Computed values

Formula	Symmetry	Case	Method	Remark	Total spin moment per cell [Bohr magnetons]	max. atomic spin moment ms [Bohr magnetons]
Li2MnN2	P-3m1	oxygen atom occupying a nitrogen lattice site (O_N), 1 out of 18	r2SCAN+rVV10	doubtful: the moment doesn't fit the electron count, so bands are partly filled on this k-mesh	26.13	2.616
cesium aluminate	Fd-3m	nitrogen atom occupying an oxygen lattice site (N_O), 1 out of 16	r²SCAN	-	1	0.546
Sn4Ge2HfSiO16	Fmmm	neutral missing tin atom (v_Sn) (site 1 of 2), simulation box of 24 atoms	GGA-PBEsol	-	4	0.461
cesium calcium hydride	R-3m	sodium atom occupying a calcium lattice site (Na_Ca), (111) biaxial strain ε∥ = -1% (ordered-cell indexing), 1 of 7 sublattice sites	GGA-PBEsol	-	1	0.100